hybrid DFT (HSE06) predicts that Cl1 Nd1 Te1 (No. 129) (remark: 4f levels left out) has a computed band gap Eg of 1.0 eV. DFT (r2SCAN) gives Cs2 F10 O1 Sb2 (No. 13) a formation energy relative to the convex hull of 0.0 meV atom⁻¹, an E_coh of 3.92 eV per atom, a crystal density of 4.42 g cm⁻³ and a ΔHf (incl. SOC) of -2.705 eV per atom. r2SCAN+U shifted to the HSE06 gap predicts that Cr4O3F9 (P1) has a refractive index in the long-wavelength limit of 2.21, an ion-clamped dielectric constant of 4.89, a long-wavelength refractive-index anisotropy of 1.001, a Δn(589 nm) of 1.234, a direct absorption edge (α = 1 μm⁻¹) of 1.90 eV and a computed optical absorption onset relative to Eg of 0.05 eV. r2SCAN+rVV10 gives F2 Na1 Tl1 (No. 129) a density-of-states mass of conduction electrons of 0.67 m_0, a Nc at 300 K of 1.4e+19 cm⁻³, a spacing of the two lowest CBs of 2.55 eV, a hole effective mass mh* of 1.1 m_0, a hole DOS mass mdh of 8.3 m_0 and an effective valence band density of states (300 K) of 6e+20 cm⁻³.